Q: What does HSE06 + SOC give for electrons in Sb2OSe2 [C2/m]?
A: The thermopower at 900 K for a doping level of 1e+18 cm⁻³ is -634 μV/K, the thermopower at 900 K for a doping level of 1e+19 cm⁻³ is -438 μV/K, the thermopower at 900 K for a doping level of 1e+20 cm⁻³ is -239 μV/K and the thermopower at 900 K for a doping level of 1e+21 cm⁻³ is -46 μV/K.